Relaxed structures from a DFT study of these cases:
- Zn on Ga's site with added H near the interface of Al2O3 on cation-terminated In0.5Ga0.5As(001)
- Zn on Ga's site near the interface of Al2O3 on cation-terminated In0.5Ga0.5As(001)

They can include metastable forms and reference structures, such as a clean host or a free molecule. Learned potentials proposed many of the starting structures, and made any amorphous part.

A periodic cell (Al58As48Ga27H2In28O98Zn, charge +1), relaxed in r2SCAN:
262
Lattice="11.849 0 0 0 11.7451 0 0.4268 0.5867 31.418" pbc="T T T"
In 6.524 5.627 0.018
In 0.472 0.105 0.065
Ga 9.092 3.129 0.098
O 7.88 10.582 0.137
Ga 2.663 3.301 0.245
In 11.424 6.596 0.268
In 6.132 0.044 0.465
Ga 2.914 9.153 0.855
Ga 8.974 9.262 0.859
As 4.391 4.722 1.523
As 7.653 1.796 1.66
As 10.262 4.697 1.664
As 1.69 1.653 1.834
As 1.553 7.447 1.824
As 7.539 7.449 1.757
As 10.556 10.759 1.894
As 4.428 10.607 2.015
In 0.051 3.2 3.123
In 5.928 3.244 3.084
Ga 9.021 0.343 3.226
Ga 3.107 6.061 3.192
Ga 8.888 6.048 3.251
In 6.002 8.937 3.291
In 0.09 9.086 3.32
Ga 3.01 0.322 3.403
As 1.696 4.608 4.643
As 7.634 10.516 4.635
As 4.467 1.769 4.732
As 10.317 1.808 4.716
As 7.53 4.596 4.705
As 10.306 7.54 4.686
As 4.337 7.567 4.743
As 1.693 10.516 4.804
In 0.099 6.088 6.129
Ga 8.966 9.05 6.128
In 6.017 0.196 6.153
In 11.892 0.279 6.166
Ga 3.039 3.184 6.167
Ga 8.925 3.179 6.189
In 5.98 6.105 6.17
Ga 3.03 9.048 6.243
As 1.67 1.713 7.648
As 4.389 4.639 7.647
As 10.338 4.623 7.625
As 7.587 7.609 7.609
As 10.321 10.507 7.625
As 7.606 1.656 7.653
As 1.653 7.565 7.662
As 4.389 10.526 7.69
Ga 8.974 6.126 9.024
Ga 8.967 0.188 9.122
In 5.986 3.135 9.073
In 11.909 3.143 9.133
Ga 3.026 6.095 9.097
In 5.997 9.046 9.124
In 11.91 9.056 9.113
Ga 2.986 0.241 9.151
As 7.616 4.657 10.466
As 4.401 1.693 10.586
As 10.316 1.658 10.629
As 1.658 4.646 10.574
As 4.389 7.549 10.57
As 10.354 7.515 10.552
As 7.62 10.464 10.617
As 1.561 10.541 10.676
In 6.074 0.284 12.039
Ga 2.998 3.154 12.002
Ga 8.979 3.261 11.965
In 5.984 6.01 11.979
Ga 8.905 8.842 12.007
Ga 3.008 9.028 11.991
In 11.956 6.108 12.087
In 11.778 11.959 12.281
As 7.611 1.896 13.435
As 4.451 10.468 13.378
As 4.377 4.603 13.481
As 10.406 4.587 13.546
As 7.632 7.341 13.5
As 1.674 1.751 13.564
As 1.704 7.602 13.556
As 10.097 10.158 13.724
In 6.152 9.064 14.77
Ga 3.107 11.918 14.796
Ga 3.151 6.152 14.931
In 5.992 3.228 14.986
Zn 9.002 0.957 15.114
In 12.047 3.29 15.146
Ga 9.059 5.973 15.065
In 11.852 8.809 15.149
As 8.321 10.46 15.535
As 1.567 10.675 16.217
As 4.62 1.414 16.346
As 4.584 7.653 16.354
As 1.941 4.712 16.498
As 7.634 4.553 16.555
As 10.524 1.821 16.692
As 10.442 7.257 16.758
Ga 2.935 9.082 17.398
Ga 8.938 9.077 17.479
Ga 3.162 2.876 17.653
In 6.459 6.518 17.781
In 0.5 0.497 18.069
Ga 8.923 2.992 18.104
O 1.593 7.99 18.137
In 0.627 6.141 18.296
O 7.372 8.327 18.254
In 5.982 0.776 18.574
O 1.696 2.149 18.612
O 7.924 1.55 18.937
O 4.426 3.323 18.96
O 8.806 10.253 19.003
O 2.844 10.033 19.079
H 9.498 3.938 19.185
O 3.391 6.004 19.516
Al 1.378 8.965 19.573
O 5.787 10.455 19.62
O 4.174 0.779 19.683
Al 7.257 9.418 19.673
O 0.761 4.643 19.787
Al 4.64 4.856 19.782
O 6.104 5.89 19.764
O 11.528 9.36 19.771
O 11.728 11.781 19.991
Al 1.187 2.978 20.086
Al 10.24 10.687 20.088
Al 4.029 10.827 20.149
O 11.874 7.008 20.462
Al 4.341 2.297 20.676
Al 8.077 1.494 20.774
O 6.287 2.176 20.849
O 11.492 2.528 20.812
O 2.324 8.34 20.932
Al 3.144 6.826 20.993
O 9.619 0.513 21.102
O 2.628 2.987 21.123
O 7.217 8.287 21.1
Al 0.494 5.555 21.259
Al 6.248 6.769 21.34
Al 11.042 8.374 21.298
O 9.612 9.564 21.331
O 4.818 4.043 21.377
O 8.59 3.112 21.51
Al 11.468 0.879 21.651
O 3.237 10.634 21.804
Al 10.33 3.318 21.945
Al 6.732 3.705 21.893
O 7.387 11.938 21.914
O 2.161 5.698 22.005
O 4.6 6.957 21.972
O 4.332 1.219 22.229
O 10.986 4.946 22.225
O 6.967 5.465 22.321
O 1.295 0.956 22.394
O 9.93 7.429 22.429
Al 8.522 8.589 22.435
Al 3.074 4.127 22.474
O 0.374 9.092 22.485
Al 2.194 9.263 22.452
Al 6.018 1.07 22.63
Al 9.024 11.517 22.805
Al 2.896 12.098 22.863
O 10.897 11.459 23.021
O 11.047 2.332 23.238
O 6.553 2.692 23.328
Al 10.298 6.077 23.48
O 1.626 3.777 23.621
O 2.914 8.122 23.625
O 8.595 9.976 23.629
O 4.197 4.776 23.697
Al 1.083 2.082 23.808
Al 3.841 6.586 23.813
O 7.627 7.71 23.76
Al 11.842 10.242 23.803
O 8.871 1.19 23.939
Al 7.292 6.011 24.018
O 1.834 10.364 24.047
O 8.976 5.199 24.216
O 6.218 0.463 24.38
O 2.816 1.305 24.383
O 11.782 6.394 24.423
Al 7.364 1.796 24.597
Al 1.202 5.14 24.741
O 5.326 6.836 24.722
Al 10.342 1.698 24.902
Al 2.438 9.008 25.09
Al 8.203 8.951 25.058
O 12.116 1.468 25.237
Al 5.072 4.652 25.244
O 6.828 4.793 25.217
O 2.66 5.965 25.248
O 11.051 9.568 25.217
O 6.388 9.553 25.369
O 9.49 7.569 25.515
Al 8.564 4.161 25.695
Al 11.435 7.791 25.694
O 10.267 3.378 25.771
Al 3.722 1.47 25.902
Al 5.427 8.176 25.893
Al 6.113 11.229 25.861
O 4.663 3.029 25.963
O 7.859 2.538 26.059
O 1.276 8.336 26.198
O 3.76 8.776 26.208
O 9.771 0.511 26.267
O 1.058 4.325 26.314
O 4.601 11.804 26.537
O 8.618 9.708 26.663
Al 10.309 10.518 26.687
Al 0.767 1.058 26.845
O 4.562 5.366 26.895
Al 2.649 5.118 27.025
O 11.161 6.587 27.036
Al 9.395 6.667 27.033
O 2.42 1.498 27.136
Al 11.44 3.675 27.092
O 6.6 7.479 27.071
O 12.12 11.182 27.052
O 8.744 5.056 27.24
O 6.974 12.062 27.208
Al 8.484 1.289 27.368
Al 2.627 8.108 27.59
Al 4.886 3.668 27.738
O 11.57 2.077 27.868
O 1.939 6.468 27.975
Al 7.652 8.851 28.013
Al 5.627 6.34 28.121
O 3.134 3.822 28.21
O 10.838 9.459 28.198
Al 12.126 6.218 28.438
O 8.882 7.476 28.446
O 4.192 7.566 28.393
O 6.067 9.717 28.415
Al 5.438 12.104 28.36
O 4.938 2.094 28.466
O 8.825 2.68 28.526
O 6.294 4.622 28.468
Al 12.232 10.417 28.61
Al 8.039 4.232 28.714
O 11.765 4.507 28.686
O 1.981 9.532 28.678
Al 3.105 1.962 28.771
O 9.254 12.061 28.822
Al 10.583 1.412 29.229
O 3.732 11.907 29.153
Al 5.213 8.572 29.421
Al 10.003 8.481 29.45
O 8.45 9.512 29.499
O 6.204 7.12 29.741
O 11.45 7.195 29.669
O 11.77 11.772 29.714
Al 3.04 10.476 29.763
Al 8.095 11.166 29.793
O 6.533 12.023 29.836
O 1.732 2.138 29.919
Al 0.645 3.542 30.024
O 8.336 4.752 30.433
O 10.9 2.678 30.568
O 4.195 9.38 30.58
H 4.129 3.241 30.689
O 1.495 4.651 31.078
O 10.447 8.798 31.179
O 2.143 10.767 31.247

A periodic cell (Al58As48Ga27H2In28O98Zn, charge +1), relaxed in r2SCAN:
262
Lattice="11.849 0 0 0 11.7451 0 0.4268 0.5867 31.418" pbc="T T T"
In 0.475 0.119 0.043
In 6.546 5.626 0.008
Ga 9.113 3.136 0.095
O 7.884 10.599 0.13
Ga 2.667 3.311 0.231
In 11.452 6.608 0.266
In 6.144 0.071 0.445
Ga 8.989 9.283 0.838
Ga 2.928 9.18 0.857
As 4.396 4.75 1.51
As 7.664 1.816 1.658
As 10.273 4.721 1.66
As 7.552 7.471 1.739
As 1.695 1.668 1.824
As 1.567 7.475 1.828
As 10.562 10.79 1.879
As 4.441 10.644 2.009
In 0.066 3.227 3.109
In 5.939 3.28 3.066
Ga 9.036 0.375 3.221
Ga 3.126 6.092 3.183
Ga 8.903 6.084 3.24
In 6.022 8.971 3.27
In 0.1 9.125 3.304
Ga 3.023 0.358 3.396
As 1.706 4.645 4.625
As 7.651 10.551 4.62
As 4.477 1.817 4.715
As 10.324 1.854 4.708
As 7.538 4.637 4.688
As 4.354 7.608 4.724
As 10.313 7.59 4.67
As 1.702 10.553 4.791
In 6.054 0.261 6.128
In 0.114 6.138 6.108
Ga 8.977 9.092 6.133
In 11.903 0.323 6.156
Ga 3.054 3.234 6.16
Ga 8.938 3.241 6.187
In 5.994 6.151 6.163
Ga 3.049 9.091 6.232
As 7.605 1.741 7.643
As 1.683 1.769 7.619
As 4.396 4.697 7.638
As 10.341 4.705 7.607
As 1.667 7.608 7.639
As 7.596 7.646 7.605
As 4.437 10.577 7.633
As 10.321 10.568 7.612
Ga 3.045 0.295 9.093
Ga 8.975 0.278 9.12
In 6.003 3.227 9.109
In 11.923 3.224 9.104
Ga 3.04 6.154 9.112
Ga 8.979 6.182 9.068
In 6.012 9.1 9.12
In 11.907 9.094 9.096
As 7.61 4.736 10.532
As 1.655 10.575 10.537
As 4.393 1.768 10.559
As 10.341 1.751 10.575
As 1.652 4.721 10.564
As 4.413 7.606 10.565
As 10.339 7.603 10.566
As 7.612 10.556 10.58
In 6.052 0.349 12.047
Ga 3.016 3.245 12.021
Ga 8.964 3.264 12.019
Ga 3.001 9.072 11.987
In 11.913 0.259 12.093
In 6.045 6.178 12.087
In 11.928 6.163 12.11
Ga 8.98 9.066 12.053
As 4.391 10.541 13.352
As 1.627 1.846 13.486
As 7.635 1.844 13.47
As 4.401 4.69 13.48
As 1.666 7.669 13.549
As 10.295 10.514 13.499
As 10.346 4.666 13.554
As 7.645 7.624 13.579
Ga 3.062 0.301 14.764
Zn 8.996 0.347 14.912
In 5.98 9.186 14.93
In 5.994 3.225 15
Ga 3.052 6.148 14.974
Ga 9.011 6.102 15.089
In 11.795 9.039 15.072
In 11.906 3.234 15.154
As 1.594 10.74 16.215
As 4.51 1.512 16.305
As 7.446 10.827 16.283
As 4.497 7.594 16.386
As 10.357 1.607 16.511
As 7.648 4.57 16.531
As 1.764 4.731 16.495
As 10.375 7.489 16.678
Ga 2.897 9.089 17.414
Ga 8.724 9.166 17.502
Ga 3.086 2.926 17.648
In 6.421 6.469 17.811
In 0.399 0.54 18.034
Ga 8.91 2.843 18.043
O 1.528 8.035 18.152
In 6.114 0.385 18.307
In 0.51 6.218 18.344
O 7.389 8.18 18.41
O 1.649 2.139 18.596
O 7.873 1.513 18.936
O 4.361 3.351 18.942
H 9.592 3.79 19.064
O 2.828 10.052 19.087
O 8.752 10.199 19.127
O 3.383 6.037 19.509
O 4.363 0.719 19.584
Al 1.369 9.023 19.592
O 5.744 10.262 19.694
O 0.758 4.636 19.773
Al 4.597 4.856 19.793
O 6.086 5.85 19.795
Al 7.24 9.315 19.784
O 11.513 9.348 19.834
O 11.688 11.773 19.964
Al 1.181 2.968 20.083
Al 10.21 10.66 20.133
Al 4.061 10.808 20.152
O 11.808 6.964 20.467
Al 4.41 2.26 20.579
Al 8.043 1.487 20.759
O 11.49 2.515 20.815
O 6.304 2.215 20.902
O 2.285 8.335 20.942
Al 3.123 6.83 20.997
O 9.605 0.504 21.121
O 2.634 2.94 21.092
O 7.222 8.222 21.209
Al 0.489 5.523 21.26
Al 11.028 8.352 21.336
O 4.784 4.037 21.375
Al 6.227 6.726 21.369
O 9.61 9.552 21.41
O 8.595 3.108 21.511
Al 11.452 0.861 21.644
O 3.216 10.627 21.797
Al 10.324 3.297 21.945
Al 6.741 3.7 21.916
O 7.373 11.932 21.922
O 2.155 5.675 21.996
O 4.577 6.939 21.986
O 4.336 1.197 22.163
O 10.99 4.918 22.24
O 1.281 0.934 22.387
Al 3.102 4.089 22.439
O 6.957 5.449 22.363
O 9.926 7.401 22.471
Al 8.524 8.562 22.504
O 0.364 9.06 22.52
Al 2.182 9.256 22.47
Al 6.014 1.093 22.614
Al 9.007 11.501 22.814
Al 2.902 12.111 22.819
O 10.89 11.449 23.036
O 11.043 2.317 23.243
O 6.544 2.704 23.364
Al 10.308 6.04 23.495
O 1.635 3.755 23.606
O 2.909 8.105 23.633
O 4.191 4.755 23.699
O 8.581 9.972 23.676
Al 1.077 2.066 23.794
Al 3.836 6.564 23.805
O 7.634 7.694 23.838
Al 11.833 10.229 23.819
O 8.859 1.178 23.954
Al 7.299 5.996 24.051
O 1.82 10.338 24.067
O 8.979 5.182 24.242
O 6.194 0.465 24.379
O 2.831 1.294 24.357
O 11.786 6.367 24.44
Al 7.353 1.785 24.61
Al 1.214 5.113 24.73
O 5.314 6.81 24.733
Al 10.343 1.676 24.896
Al 8.203 8.943 25.102
Al 2.431 8.986 25.098
O 12.122 1.453 25.234
Al 5.069 4.648 25.243
O 11.048 9.556 25.239
O 6.829 4.785 25.254
O 2.663 5.945 25.255
O 6.381 9.545 25.395
O 9.501 7.565 25.556
Al 8.565 4.141 25.709
Al 11.432 7.772 25.706
O 10.264 3.354 25.778
Al 3.721 1.462 25.883
Al 5.424 8.159 25.893
Al 6.1 11.225 25.852
O 4.657 3.024 25.969
O 7.853 2.522 26.081
O 1.274 8.316 26.216
O 3.757 8.757 26.218
O 9.776 0.496 26.271
O 1.064 4.305 26.311
O 4.596 11.801 26.545
O 8.616 9.698 26.702
Al 10.311 10.504 26.699
Al 0.765 1.048 26.842
O 4.563 5.357 26.908
Al 2.649 5.105 27.021
O 2.421 1.49 27.124
Al 11.445 3.665 27.086
Al 9.403 6.646 27.056
O 11.167 6.564 27.051
O 6.596 7.471 27.086
O 12.121 11.174 27.064
O 6.969 12.047 27.206
O 8.757 5.032 27.258
Al 8.484 1.266 27.363
Al 2.625 8.095 27.597
Al 4.887 3.66 27.738
O 11.578 2.071 27.873
O 1.946 6.451 27.987
Al 7.653 8.83 28.037
Al 5.624 6.328 28.128
O 3.132 3.81 28.214
O 10.842 9.448 28.215
Al 12.135 6.204 28.446
O 4.189 7.56 28.412
Al 5.434 12.102 28.351
O 4.94 2.09 28.475
O 8.85 2.652 28.548
O 6.3 4.607 28.479
O 8.886 7.455 28.47
O 6.082 9.71 28.452
Al 12.229 10.416 28.621
Al 8.046 4.208 28.718
O 11.768 4.495 28.687
O 1.976 9.522 28.694
Al 3.106 1.954 28.755
O 9.249 12.034 28.814
O 3.73 11.902 29.15
Al 10.553 1.424 29.217
Al 5.212 8.564 29.434
Al 10.012 8.469 29.46
O 8.454 9.488 29.533
O 6.204 7.11 29.749
O 11.454 7.179 29.68
O 11.757 11.778 29.718
Al 3.04 10.472 29.762
Al 8.084 11.148 29.782
O 6.533 12.026 29.831
O 1.748 2.138 29.925
Al 0.653 3.536 30.014
O 8.346 4.742 30.437
O 10.908 2.678 30.575
O 4.196 9.382 30.591
H 4.156 3.264 30.697
O 1.494 4.652 31.075
O 10.478 8.809 31.185
O 2.149 10.781 31.25

A periodic cell (Al58As48Ga27H2In28O98Zn, net moment 1 μB), relaxed in r2SCAN:
262
Lattice="11.849 0 0 0 11.7451 0 0.4268 0.5867 31.418" pbc="T T T"
In 6.545 5.624 0.016
In 0.476 0.113 0.053
Ga 9.114 3.133 0.099
O 7.89 10.594 0.129
Ga 2.675 3.308 0.239
In 11.449 6.604 0.271
In 6.149 0.066 0.45
Ga 8.992 9.277 0.846
Ga 2.928 9.175 0.859
As 4.4 4.744 1.513
As 7.666 1.813 1.657
As 10.275 4.714 1.662
As 7.553 7.468 1.744
As 1.696 1.666 1.826
As 1.567 7.471 1.828
As 10.565 10.782 1.882
As 4.443 10.637 2.007
In 0.069 3.222 3.119
In 5.942 3.274 3.075
Ga 9.039 0.37 3.222
Ga 3.126 6.087 3.186
Ga 8.904 6.079 3.244
In 6.022 8.969 3.28
In 0.102 9.119 3.314
Ga 3.025 0.353 3.397
As 1.71 4.641 4.63
As 7.656 10.548 4.622
As 4.48 1.807 4.718
As 10.327 1.844 4.711
As 7.54 4.634 4.692
As 4.356 7.599 4.727
As 10.316 7.58 4.674
As 1.705 10.551 4.793
In 6.057 0.254 6.134
In 0.116 6.132 6.116
Ga 8.98 9.085 6.133
In 11.905 0.316 6.164
Ga 3.056 3.227 6.16
Ga 8.94 3.232 6.186
In 5.995 6.144 6.17
Ga 3.05 9.086 6.231
As 7.609 1.735 7.647
As 1.686 1.764 7.622
As 4.4 4.684 7.641
As 10.344 4.691 7.61
As 1.67 7.605 7.642
As 7.6 7.642 7.608
As 4.441 10.566 7.635
As 10.324 10.555 7.615
Ga 3.049 0.287 9.086
Ga 8.978 0.269 9.115
In 6.005 3.217 9.113
In 11.922 3.213 9.109
Ga 3.043 6.146 9.106
Ga 8.983 6.173 9.062
In 6.016 9.093 9.124
In 11.911 9.086 9.101
As 7.617 4.728 10.532
As 1.663 10.57 10.537
As 10.343 1.734 10.581
As 4.398 1.751 10.561
As 1.658 4.713 10.563
As 4.419 7.591 10.566
As 10.341 7.589 10.566
As 7.619 10.549 10.583
In 6.058 0.34 12.046
Ga 3.02 3.234 12.009
Ga 8.963 3.252 12.012
Ga 3.009 9.063 11.977
Ga 8.987 9.055 12.044
In 11.918 0.244 12.092
In 6.049 6.166 12.084
In 11.933 6.152 12.105
As 4.4 10.527 13.354
As 1.635 1.833 13.484
As 7.641 1.833 13.475
As 4.406 4.675 13.477
As 1.673 7.66 13.546
As 10.298 10.498 13.5
As 10.352 4.649 13.55
As 7.65 7.614 13.579
Ga 3.068 0.29 14.752
Zn 9.003 0.333 14.896
In 5.989 9.175 14.927
In 5.991 3.21 14.987
Ga 3.057 6.137 14.953
In 11.913 3.221 15.144
Ga 9.015 6.087 15.072
In 11.801 9.025 15.057
As 1.603 10.725 16.211
As 4.512 1.496 16.308
As 7.464 10.809 16.288
As 4.5 7.578 16.38
As 10.363 1.592 16.508
As 7.652 4.554 16.523
As 1.772 4.724 16.487
As 10.379 7.471 16.672
Ga 2.901 9.074 17.404
Ga 8.734 9.148 17.49
Ga 3.09 2.921 17.629
In 6.427 6.456 17.794
In 0.406 0.531 18.018
Ga 8.914 2.836 18.026
O 1.535 8.018 18.152
In 6.117 0.376 18.275
In 0.495 6.208 18.312
O 7.397 8.162 18.405
O 1.656 2.131 18.59
O 7.876 1.507 18.93
O 4.362 3.34 18.939
H 9.597 3.774 19.057
O 2.833 10.037 19.086
O 8.76 10.179 19.128
O 3.398 6.031 19.507
O 4.374 0.705 19.588
Al 1.376 9.007 19.586
O 5.744 10.239 19.695
O 0.761 4.633 19.761
Al 4.607 4.847 19.783
O 6.097 5.839 19.79
Al 7.243 9.301 19.77
O 11.521 9.34 19.834
O 11.693 11.764 19.958
Al 1.187 2.965 20.07
Al 10.217 10.649 20.125
Al 4.069 10.794 20.143
O 11.812 6.962 20.468
Al 4.413 2.252 20.566
Al 8.048 1.481 20.747
O 11.501 2.508 20.813
O 6.31 2.209 20.902
O 2.291 8.327 20.944
Al 3.132 6.823 20.991
O 9.612 0.5 21.116
O 2.636 2.935 21.087
Al 0.497 5.519 21.247
O 7.233 8.213 21.205
Al 11.037 8.347 21.335
O 4.79 4.032 21.37
Al 6.235 6.719 21.359
O 9.623 9.553 21.417
O 8.601 3.102 21.507
Al 11.461 0.85 21.628
O 3.224 10.623 21.797
Al 10.332 3.289 21.938
Al 6.747 3.695 21.909
O 7.381 11.929 21.919
O 2.162 5.668 21.991
O 4.586 6.936 21.984
O 4.341 1.201 22.163
O 10.999 4.912 22.232
O 1.286 0.927 22.384
Al 3.11 4.083 22.431
O 6.965 5.444 22.359
O 9.931 7.396 22.472
Al 8.53 8.559 22.499
O 0.37 9.054 22.522
Al 2.189 9.253 22.467
Al 6.021 1.095 22.603
Al 9.015 11.494 22.804
Al 2.91 12.112 22.811
O 10.898 11.448 23.035
O 11.048 2.321 23.246
O 6.552 2.703 23.361
Al 10.318 6.03 23.485
O 1.643 3.748 23.604
O 2.915 8.101 23.632
O 4.196 4.752 23.694
O 8.584 9.968 23.675
Al 1.078 2.061 23.788
Al 3.842 6.561 23.796
O 7.639 7.689 23.837
Al 11.839 10.225 23.817
O 8.867 1.17 23.95
Al 7.312 5.989 24.044
O 1.822 10.332 24.07
O 8.989 5.177 24.239
O 6.199 0.462 24.373
O 2.835 1.288 24.353
O 11.79 6.36 24.438
Al 7.361 1.779 24.602
Al 1.221 5.106 24.725
O 5.314 6.805 24.734
Al 10.349 1.672 24.891
Al 8.206 8.939 25.099
Al 2.433 8.979 25.096
O 12.127 1.448 25.231
Al 5.074 4.654 25.239
O 11.052 9.551 25.237
O 6.836 4.785 25.25
O 2.667 5.939 25.253
O 6.383 9.541 25.393
O 9.504 7.561 25.557
Al 8.571 4.136 25.707
Al 11.435 7.765 25.703
O 10.269 3.35 25.779
Al 6.105 11.223 25.846
Al 3.726 1.46 25.878
Al 5.426 8.154 25.892
O 4.661 3.025 25.963
O 7.858 2.517 26.073
O 1.276 8.309 26.214
O 3.759 8.753 26.218
O 9.781 0.491 26.269
O 1.068 4.299 26.308
O 4.601 11.799 26.538
O 8.619 9.695 26.698
Al 10.315 10.499 26.697
Al 0.771 1.042 26.839
O 4.567 5.355 26.908
Al 2.653 5.102 27.018
O 2.426 1.487 27.121
Al 11.451 3.659 27.085
Al 9.407 6.643 27.056
O 11.171 6.559 27.051
O 6.598 7.468 27.084
O 12.127 11.169 27.063
O 6.974 12.043 27.201
O 8.759 5.03 27.256
Al 8.489 1.263 27.36
Al 2.628 8.091 27.597
Al 4.891 3.657 27.733
O 11.581 2.064 27.869
O 1.949 6.446 27.985
Al 7.654 8.828 28.034
Al 5.628 6.325 28.128
O 3.137 3.806 28.209
O 10.845 9.444 28.212
Al 5.44 12.096 28.349
Al 12.138 6.199 28.448
O 4.191 7.555 28.411
O 6.081 9.705 28.446
O 4.944 2.085 28.468
O 8.848 2.65 28.542
O 6.303 4.604 28.476
O 8.888 7.453 28.468
Al 12.232 10.412 28.622
Al 8.048 4.206 28.719
O 11.774 4.488 28.684
O 1.981 9.518 28.692
Al 3.11 1.95 28.754
O 9.255 12.034 28.813
O 3.736 11.896 29.144
Al 10.564 1.417 29.218
Al 5.215 8.56 29.434
Al 10.014 8.466 29.46
O 8.457 9.489 29.525
O 6.208 7.107 29.748
O 11.456 7.175 29.68
O 11.763 11.772 29.718
Al 3.044 10.469 29.762
Al 8.091 11.148 29.784
O 6.539 12.022 29.829
O 1.748 2.129 29.917
Al 0.659 3.53 30.016
O 8.349 4.74 30.434
O 10.912 2.674 30.571
O 4.199 9.377 30.589
H 4.15 3.251 30.694
O 1.504 4.648 31.068
O 10.477 8.807 31.182
O 2.153 10.778 31.247
